Simulation summary

| formula | functional | phonon free energy at 50 K [meV atom⁻¹] | phonon free energy at 100 K [meV atom⁻¹] | phonon free energy at 200 K [meV atom⁻¹] | phonon free energy at 298 K [meV atom⁻¹] | phonon free energy at 600 K [meV atom⁻¹] | phonon free energy at 1000 K [meV atom⁻¹] |
|---|---|---|---|---|---|---|---|
| beta-platinum(IV) oxide | r2SCAN | 79 | 78 | 71 | 58 | -16 | -168 |